First-principles data

Au incorporated on the Al sublattice in zinc blende AlP (space group F-43m) was studied in DD-RSH-CAM, where its nearest-neighbour Au–P distance, charge state +1 equals 2.40 Å, its distance of the Au atom from the lattice site, charge +1 equals 0.13 Å, its nearest-neighbour Au–P distance, charge state -1 equals 2.42 Å, its distance of the Au atom from the lattice site, charge -1 equals 0.08 Å, its nearest-neighbour Au–P distance, charge state -2 equals 2.40 Å and its distance of the Au atom from the lattice site, charge -2 equals 0.09 Å.